Calculated properties

With r2SCAN, we obtain for ZrPtAl2 (Pnma) a NN Pt–Al separation of 2.50 Å and a NN Zr–Al separation of 2.88 Å.

Calculations on NiPd2Sb2 (Ibam) with r2SCAN yield a ρλ along the worst axis of 18.2 ×10⁻¹⁶ Ω m².

With r2SCAN, we obtain for TiTa2B4 (Immm) a lightness (L*) of 77, an a* value of 0.00, a CIELAB b* (+ yellow, − blue) of 4 and a CIELAB chroma of 4.

With r2SCAN, we obtain for GaGe2Rh (Cmcm, orthorhombic) an incompressibility of 122 GPa.

With r2SCAN, we obtain for F6Na2PuRb (R3, rhombohedral) an enthalpy of formation of -3.38 eV per atom.

Calculations on B4Mn3W (Pm, monoclinic) with r2SCAN yield a density of states at the Fermi level of 0.23 per eV per atom.

With r2SCAN, we obtain for Ce2GdPb3Pt3 (Amm2, orthorhombic) a Fermi-level DOS including spin-orbit effects of 0.48 per eV per atom.

Calculations on SrAtF (P4/nmm) with r2SCAN+rVV10 yield an energy above the convex hull of 0.0 meV/atom, a density of 6.23 g cm⁻³ and an energy of formation including the spin-orbit interaction of -2.955 eV per atom.